Computed values

Task: estimate the a mean-field microkinetic model on RPBE//rev-vdW-DF2 (worse than guessing on published processes) result for thermal ALD of Rh on Rh(111) from Rh(Me-amd)(CO)2, then AlH3(N(CH3)3) (doses: 10 Pa for 2 s then 100 Pa for 10 s, with 5 s purges, Me-amd: N,N'-dimethylacetamidinate) (remark: this model missed its lab check; the model has no sink for the precursor's carbon, so any that stays limits growth; the cycles deposit an excess of the co-reactant's metal, off the film's composition, with solid RhAl favoured; the co-reactant alone keeps depositing its own metal).
Answer: net growth per cycle (GPC) of Rh at 200 °C 9.7 atoms/nm², net growth per cycle (GPC) of Rh at 300 °C 5.3 atoms/nm² and net growth per cycle (GPC) of Rh at 400 °C 1.9 atoms/nm²

Q: What does a mean-field microkinetic model on rev-vdW-DF2 (worse than guessing on published processes) give for thermal ALD of RhSi on Si-terminated MnP-type RhSi(011) (axes b < a < c) from Rh(C2H4)2Cp, then SiHCl3, then H2 (doses: 10 Pa for 2 s then 100 Pa for 10 s then 100 Pa for 10 s, with 5 s purges) (remark: this model missed its lab check; the model has no sink for the precursor's carbon, so any that stays limits growth; some by-products' volatility is assumed; self-limited growth)?
A: The net growth per cycle (GPC) of Rh at 300 °C is 1.9 atoms/nm² and the net growth per cycle (GPC) of Si at 300 °C is 1.5 atoms/nm².